Calculated properties

With r²SCAN, we obtain for Al2N4ScY (I-4m2, no. 119) (remark: doubtful: it includes the strain energy of another functional's geometry) an E_form of -1.54 eV atom⁻¹.
With GGA-PBEsol, we obtain for ordered CuGa0.5Al0.5O2 (Pnnm, no. 58) an E_form of -1.77 eV atom⁻¹.
Calculations on Al3GePd4 (R3, no. 146) with r²SCAN (remark: doubtful: it includes the strain energy of another functional's geometry) yield an E_form of -0.78 eV atom⁻¹.
Calculations on a sheet of δ-GaSe (P63mc) (1 layer) with GGA-PBE (remark: doubtful: it includes the strain energy of another functional's geometry) yield an E_form of -0.59 eV atom⁻¹.